Computed values

Within PBEsol, Zn4SSePoTe (I-4) is found to have a m_e* of 0.06 mₑ.
Within r2SCAN+D3(BJ), TeSe₂ (#12) is found to have a m_e* of 0.19 mₑ.
Rb2Li2Zn2TeS3 (C2) was studied in r2SCAN, where its m_e* equals 0.26 mₑ.
SnPb2O4 (P1) was studied in LDA, where its m_e* equals 1.04 mₑ.
Within HSE06, Al₅As₄P (#82) (remark: doubtful) is found to have a m_e* of 0.31 mₑ.
Within rVV10, InSiTe₃ (#12) (remark: doubtful: the gap is so narrow that the bands may be inverted) is found to have a m_e* of 0.07 mₑ.
Within rev-vdW-DF2, NaTaOCl4 (C2/m) is found to have a m_e* of 1.12 mₑ.
In the lab, As2Se3 (phase not stated) shows an electron mass of 0.36 m_e. Within MS1, As₂Se₃ (diarsenic triselenide) (#164) is found to have a m_e* of 0.14 mₑ.
Sn₄Ge₆S₂Te₇Se (#6) was studied in optB86b-vdW (remark: doubtful: the gap is so narrow that the bands may be inverted), where its m_e* equals 0.15 mₑ.
Within HISS, an atomically thin sheet of CaPS₃ (#148) (1L) is found to have a m_e* of 0.57 mₑ.
ScSbSeTe₂ (#12) was studied in HISS+SOC, where its m_e* equals 0.57 mₑ.
Within PBEsol, MgCd₃Hg₄Se₈ (#5) is found to have a m_e* of 0.45 mₑ.
An atomically thin sheet of Ge₆SnSe₈ (#148) (1L) was studied in r2SCAN, where its m_e* equals 0.38 mₑ.
Within r2SCAN, BaPtO₃ (barium platinate) (#12) is found to have a m_e* of 1.08 mₑ.
Sr₃CaAl₄O₁₀ (#1) was studied in r2SCAN, where its m_e* equals 0.45 mₑ.
Within r2SCAN, Sr₂Sc₂CuAgTe₆ (#38) is found to have a m_e* of 0.65 mₑ.
Within HSE06+D3(BJ), Bi₃SbS₂Se₄ (#6) is found to have a m_e* of 0.13 mₑ.
Within GLLB-SC, GaS (gallium monosulfide) (#12) is found to have a m_e* of 0.35 mₑ.
CaMgMo₂O₈ (#89) was studied in SCAN+rVV10, where its m_e* equals 2.03 mₑ.
Within HLE17, InSb₃SeSTe₄ (#6) is found to have a m_e* of 0.46 mₑ.
Mg₆STeSe₄ (#12) was studied in GLLB-SC (remark: doubtful), where its m_e* equals 0.33 mₑ.
Within PBEsol, LiTl₂GaF₆ (#164) is found to have a m_e* of 0.57 mₑ.
Within HISS, Ta₂RuNiSi₂ (#160) is found to have a m_e* of 0.55 mₑ.
Within r2SCAN, MgZn3Ge2Si2O12 (P1) is found to have a m_e* of 0.38 mₑ.
Sn₂InSbTe₅ (#4) was studied in rVV10 (remark: doubtful), where its m_e* equals 0.31 mₑ.
Sr2CaGa2P4 (P1) was studied in SCAN+rVV10, where its m_e* equals 0.41 mₑ.
CoPTe (#29) was studied in r2SCAN, where its m_e* equals 1.13 mₑ.
Within r2SCAN, Cd₆MgZnS₆Se₂ (#42) is found to have a m_e* of 0.16 mₑ.
Cs₂AgAuBr₅Cl (#42) was studied in PBEsol, where its m_e* equals 0.24 mₑ.
Within r2SCAN, Mg₃BN₃ (magnesium boronitride) (#176) is found to have a m_e* of 0.33 mₑ.
Cs₂HfBr₂Cl₃I (#42) was studied in r2SCAN (remark: doubtful), where its m_e* equals 1.58 mₑ.
BaSnS₃ (#12) was studied in WC, where its m_e* equals 0.32 mₑ.